Simulation summary

am-InGaZnO4, O atom (bonded to 2 In and 2 Zn; to 2 In and 1 Zn without the defect; 2.45 Å from the defect) at an O vacancy holding two H (charge 0; as one H on metal and a hydroxyl; the missing O was bonded to 3 In; nearest metals In at 2.0 Å, In at 2.1 Å, In at 2.3 Å, Zn at 3.0 Å and Zn at 3.2 Å) | DFT-r2SCAN (remark: such values missed their lab check; a learned potential made the glass; it may ionize in a larger cell; includes a lasting rearrangement of the glass) | ¹⁷O C_Q -2.49 MHz | asymmetry parameter of the nuclear quadrupole interaction 0.71